First-principles data

formula, space group, method, formation energy [eV/atom]
NaTlB₂S₆, "P-1, triclinic", r2SCAN+rVV10, -0.58
LiZn₄As₃, "Ibca, orthorhombic", r²SCAN, -0.32
LaAlMoO6, P312, r²SCAN, -2.94
K₃V₅O₁₄, "P31m, trigonal", r²SCAN, -2.54